According to r2SCAN, an interstitial O2 molecule in amorphous InGaZnO4 of low density (5.24 g/cm³) (at a site beside a void where it rests at charge 0 as a triplet O2 molecule, with O bonded to no metal, and O bonded to no metal) (remark: a learned potential made the glass; not checked against measurements, and a related check on crystals missed; one site in one model) has an effective correlation energy U_eff of -0.95 eV.